1. orthorhombic I2SSb2Se (#26): DFT (LDA) hole mass (harmonic mean over directions) 0.685 m_e
2. W2MoS3Se3 (Cm): vdW-DF2 hole mass (harmonic mean over directions) 0.913 m_e
3. Mg2SnGeO6 (Cm): DFT-PBEsol (remark: doubtful: this method may have relaxed the cell to another structure than the given one) hole mass (harmonic mean over directions) 1.077 m_e
4. monoclinic PtS8SnZr2 (#12): r2SCAN+D3(BJ) hole mass (harmonic mean over directions) 0.720 m_e, energy of mixing from ZrPtS4 and ZrSnS4 in the P2/m structure 2.829 meV/atom
5. orthorhombic ordered Sb2Se1.5S1.5 (#31): DFT-r2SCAN hole mass (harmonic mean over directions) 1.489 m_e
6. CoBr2Cl (Cmcm): rev-vdW-DF2 (remark: doubtful) hole mass (harmonic mean over directions) 3.288 m_e
7. monoclinic ordered Si1.5Ge1.5N4 (#5): PBE+D3(BJ) (remark: doubtful) hole mass (harmonic mean over directions) 1.390 m_e
8. monoclinic Ge2N4Sn (#11): DFT (LDA) (remark: doubtful) hole mass (harmonic mean over directions) 4.746 m_e
9. Hf2GeSiO8 (C2/m): DFT-PBEsol hole mass (harmonic mean over directions) 1.738 m_e
10. monoclinic Al3As2Ga3P4 (#8): r2SCAN+D3(BJ) hole mass (harmonic mean over directions) 0.256 m_e
11. monoclinic AlGaN4Sc2 (#8): DFT-PBE hole mass (harmonic mean over directions) 0.424 m_e, shear modulus (Hill average) 122.8 GPa, Young's modulus (Hill average) 305.3 GPa, highest zone-centre vibration of the computed cell 669.6 cm⁻¹, energy of mixing from ScAlN2 and ScGaN2 in the C2/m structure 2.990 meV/atom, Poisson's ratio (Hill average) 0.243
12. Sn2Ge2Se3Te (Pm), sheet, 1 layer: rev-vdW-DF2 hole mass (harmonic mean over directions) 0.157 m_e
13. tetragonal Ge2LuNbO8 (#119): DFT-r2SCAN (remark: doubtful) hole mass (harmonic mean over directions) 1.417 m_e
14. triclinic Al6GaN8Sc (#1): DFT (LDA) hole mass (harmonic mean over directions) 1.998 m_e, energy of mixing from GaAl3N4 and ScAl3N4 in the Cm structure 6.716 meV/atom
15. monoclinic ordered InBr0.25Cl0.75 (#8): DFT (LDA) hole mass (harmonic mean over directions) 0.392 m_e
16. monoclinic Bi2Sb2SeTe5 (#8): DFT-r2SCAN hole mass (harmonic mean over directions) 0.297 m_e